First-principles data

- Lu5Na3Rb2O10 (R-3m): r2SCAN calculated bandgap 4.1 eV